Within harmonic transition-state theory on optB88-vdW//rev-vdW-DF2, C6* chain scission to CCCCC* and C* over Si-terminated TaSi<sub>2</sub>(10-12) (chain-C6: a chain of bare carbon atoms) (remark: the same calculation in rev-vdW-DF2 missed its lab check on barriers; the surface itself rearranges) is found to have a log10 of the forward rate constant in s⁻¹ (200 °C) of -6.5, a log10 of the forward rate constant in s⁻¹ (300 °C) of -3.0, a log10 of the forward rate constant in s⁻¹ (400 °C) of -0.6 and a log10 of the backward rate constant in s⁻¹ (300 °C, per site at unit coverages) of 3.9.
A Si substitutional on Se (SiSe) in sphalerite zinc selenide (under the most favourable growth conditions for the dopant, Δμ_Si = 0 eV and Δμ_Se = -1.7 eV relative to the elemental phases) was studied in r²SCAN with HSE06 band edges + a polaron self-interaction correction (remark: not checked against measurements), where its formation energy with Fermi level at valence band top (charge -1) equals 3.79 eV and its formation energy with Fermi level in mid gap equals 2.58 eV.
Within DFT (r2SCAN), an O atom (bonded to 3 In and 1 Zn at 2.02 to 2.27 Å) in In-Ga-Zn oxide (amorphous, 3:1:2 metal atomic ratio) (defect-free quenched configuration #5) (remark: such values missed their lab check; a learned potential made the glass) is found to have a quadrupole coupling C_Q of ¹⁷O of -1.06 MHz and a field-gradient asymmetry η of 0.81.
a slab model of the orthorhombic Pbcn Hf<sub>0.5</sub>Zr<sub>0.5</sub>O<sub>2</sub> (010) surface (free-standing, 4 cation layers) (indices in the a, b, c = 4.9, 5.7, 5.2 Å setting, Hf/Zr alternating plane by plane, adsorbate-free) was studied in HSE06 on r²SCAN+rVV10 geometries (remark: not checked against measurements; the k-mesh can miss a band edge), where its electron affinity (from the bulk band edge, face with the higher vacuum level) equals 2.40 eV and its electron affinity (from the bulk band edge, face with the lower vacuum level) equals 2.24 eV.